First-principles data

| crystal | symmetry | method | second-order elastic constant C33 [GPa] | second-order elastic constant C44 [GPa] | isotropic Poisson ratio (VRH) | isotropic aggregate VP [km/s] | S-wave velocity of the polycrystalline material [km/s] | elastic Debye temperature θD [K] |
|---|---|---|---|---|---|---|---|---|
| NiB4 | R-3m | SG4 | 570.6 | 219.1 | 0.242 | 10.14 | 5.920 | 1014 |
| hexagonal Zn₆HfMg₂ | P6/mmm, no. 191 | GGA-PBEsol | 125.0 | 31.42 | 0.288 | 4.408 | 2.407 | 316.1 |
| tetragonal CdNi₆Ta | P4/mmm, no. 123 | GGA-PBEsol | 272.9 | 120.1 | 0.310 | 5.397 | 2.829 | 410.6 |
| rhombohedral β-CuCNS | - | r²SCAN | 229.2 | 8.07 | 0.360 | 5.013 | 2.347 | 306.3 |